Computed values

We ran PBEsol on Mg2Zn2SeTe3 (Cm, #8) (on the lattice of Mg2Zn2STe3) and found that its static k value is 9.3. When RbZnGaBr6 (P312, #149) is calculated with PBEsol, the static k value is 8.5. When CsO (Cmce, #64) is calculated with PBEsol, the static k value is 9.4. We ran r²SCAN on Sr3Ca5N4F4 (Cm) and found that its static k value is 19.0. We ran PBEsol on KNaTiF6 (P312, #149) (+3% biaxial strain in the (10-10) plane, other dimensions held) and found that its static k value is 6.4. We ran r²SCAN on SrCdO2 (Pnma, #62) (remark: doubtful) and found that its static k value is 14.8. We ran PBEsol on NaAuF2 (R-3m) and found that its static k value is 5.8. When YScAl2O6 (R-3, #148) is calculated with PBEsol, the static k value is 15.7. We ran PBEsol on RbMgAgTe2 (I-4m2, #119) and found that its static k value is 11.4. When RbHgInBr6 (P312, #149) is calculated with r²SCAN, the static k value is 8.8. We ran PBEsol on Li2AgAsS4 (I-42m, #121) (+4.5% biaxial strain in the (100) plane) and found that its static k value is 8.9. We ran PBEsol on Ru3As10P2 (P-1) (remark: doubtful) and found that its static k value is 28.8.